DFT results

Q: What does PBE+D3(BJ) give for the tungsten molybdenum telluride WMoTe4 [P21/m, #11]?
A: The enthalpy of formation is -0.18 eV per atom.

Q: What does PBEsol give for Si2Sb3AsO14 [P3, #143]?
A: The enthalpy of formation is -1.34 eV per atom.

Task: estimate the PET-MAD-S 1.6 (machine-learned potential) result for Hf4NbC3N2 [Imm2, #44].
Answer: enthalpy of formation -1.40 eV per atom

Q: What does PBEsol give for BaSrTi2O6 [R3m]?
A: The enthalpy of formation is -3.20 eV per atom.

Task: estimate the r2SCAN result for a nanosheet of magnesium calcium zinc chloride Mg4CaZnCl12.
Answer: enthalpy of formation -2.08 eV per atom

Task: estimate the MACE-MPA-0 (machine-learned potential) result for the strontium ruthenium tin oxide Sr2RuSnO6 [I4/m, #87].
Answer: enthalpy of formation -2.10 eV per atom

Task: estimate the PET-OMAD-S (machine-learned potential) result for Cd3Zn2S2Se3 [Cm, #8].
Answer: enthalpy of formation -0.64 eV per atom

Q: What does PBEsol give for intermetallic MgSc [C2/m, #12]?
A: The enthalpy of formation is 0.01 eV per atom.

Task: estimate the PBE result for the hafnium zirconium silicide HfZrSi2 [P21/m, #11].
Answer: enthalpy of formation -0.87 eV per atom

Task: estimate the SevenNet-0 (machine-learned potential) result for SiGeN2O [Cc, #9].
Answer: enthalpy of formation -1.14 eV per atom

Task: estimate the PBE result for wurtzite gallium monoarsenide [P63mc, #186] (remark: doubtful: it includes the strain energy of another functional's geometry).
Answer: enthalpy of formation -0.32 eV per atom
In the lab, GaAs (F-43m) shows a formation enthalpy of -17 kcal/mol (298 K).

Q: What does rev-vdW-DF2 give for Ga2Al2Se5S [Cm, #8] (remark: doubtful: it includes the strain energy of another functional's geometry)?
A: The enthalpy of formation is -0.68 eV per atom.

Task: estimate the PW91 result for the platinum germanide Pt3Ge2 [Cmcm, #63] (remark: doubtful: it includes the strain energy of another functional's geometry).
Answer: enthalpy of formation -0.40 eV per atom

Task: estimate the PBEsol result for HfGeW2O10 [Pmm2, #25].
Answer: enthalpy of formation -2.19 eV per atom

Q: What does SevenNet-0 (machine-learned potential) give for TaNb4Ru5 [C2/m]?
A: The enthalpy of formation is -0.24 eV per atom.

Q: What does LDA give for intermetallic TaNbW2 [P2/m, #10] (remark: doubtful: it includes the strain energy of another functional's geometry)?
A: The enthalpy of formation is -0.04 eV per atom.

Task: estimate the LDA result for nickel hexathiohypodiphosphate [C2/m, #12] (remark: not the ground state; doubtful: it includes the strain energy of another functional's geometry).
Answer: enthalpy of formation -0.39 eV per atom

Task: estimate the PBE result for V3CN2 [P-3m1].
Answer: enthalpy of formation -0.83 eV per atom

Task: estimate the PBE+D3(BJ) result for BiSb3SeTe5 [Cm].
Answer: enthalpy of formation -0.18 eV per atom

Q: What does SevenNet-l3i5 (machine-learned potential) give for Sn2Ge2CSi7 [Cm, #8]?
A: The enthalpy of formation is 0.24 eV per atom.

Q: What does MACE-MPA-0 (machine-learned potential) give for Zn2SnGeO6 [R3]?
A: The enthalpy of formation is -1.67 eV per atom.

Q: What does MS2 give for the hafnium titanium zirconium oxide HfTi2ZrO8 [P422, #89]?
A: The enthalpy of formation is -3.41 eV per atom.

Q: What does WC give for intermetallic FeCo5 [Cm, #8] (remark: doubtful: it includes the strain energy of another functional's geometry)?
A: The enthalpy of formation is 0.03 eV per atom.

Task: estimate the PBE result for titanium orthosilicate [Cmmm, #65].
Answer: enthalpy of formation -2.76 eV per atom